Calculated properties

MS-PBEl gives Zr3C2N [I4/mmm] a density of states within about 0.2 eV of the Fermi level of 0.214 states/eV per atom.